DFT results

With DFT-r2SCAN, we obtain for AgCuCdSiS4 (I-4) a hole polaron binding energy (Fröhlich model) of 33 meV and an electron Fröhlich polaron binding energy of 16 meV. With DFT-r2SCAN, we obtain for Hf<sub>3</sub>SnO<sub>8</sub> (P2, No. 3) a hole polaron binding energy (Fröhlich model) of 393 meV and an electron Fröhlich polaron binding energy of 196 meV.